Computed values

With HSE06 + SOC, we obtain for In0.625Al0.1875Ga0.1875As/In0.625Al0.375As on InP(001) a conduction band step from In0.625Al0.1875Ga0.1875As to In0.625Al0.375As of 0.218 eV, a valence band step from In0.625Al0.375As to In0.625Al0.1875Ga0.1875As of 0.0748 eV, a theoretical band gap of In0.625Al0.1875Ga0.1875As of 0.856 eV and a theoretical band gap of In0.625Al0.375As of 1.15 eV.
Calculations on the SrAs (10-10) (P-62m)/CuGaTe2 (110) (I-42d) heterojunction with r2SCAN+rVV10 with HSE06 band edges yield a valence band step from CuGaTe2 to SrAs of -0.139 eV and a conduction band step from CuGaTe2 to SrAs of -0.767 eV.
Calculations on Nd2O2Se (0001) (P-3m1) grown on BaSnO3 (100) (Pm-3m) with r2SCAN+rVV10 yield a work per unit area to separate the interface into two free surfaces of 1.56 J/m², a shortest distance across the interface of 2.00 Å and an interfacial dipole shift of 0.129 eV.
Calculations on a ZrN contact to ZnSe (001) with r2SCAN yield an areal energy density of the interface of 0.789 J/m².
Calculations on the Ag (001)/SrO-terminated SrTiO3 (001) (cubic perovskite structure) interface with r2SCAN+rVV10 (remark: this method failed a lab check: a work of adhesion's change between two substrates) yield a reversible work per unit area to separate the interface into two free surfaces of 0.690 J/m², a metal–substrate work of adhesion Wa (not exceeding 2σ_metal) of 0.685 J/m² and a contact angle of 118 deg.
Calculations on VSi2 on CdS(10-10) with r2SCAN with HSE06 band edges (remark: this method failed a lab check: a barrier's change between two contacts on one III–V crystal; this method failed a lab check: a barrier's change between two nitrides or other such compounds on Si or Ge) yield an Ec − EF at the interface of 0.318 eV and an EF − Ev at the interface of 1.85 eV.
With r2SCAN+rVV10, we obtain for RuAl (110) (Pm-3m) grown on Sr2GeSe4 (010) (Ama2) a shortest distance across the interface of 2.43 Å and an interfacial dipole shift of 1.73 eV.
With r2SCAN+rVV10 with HSE06 band edges, we obtain for the In (101)–monolayer GaTe interface (remark: this method failed a lab check: a barrier's change between two contacts, against spectra) an Ec − EF at the interface of 0.415 eV and an EF − Ev at the interface of 1.71 eV.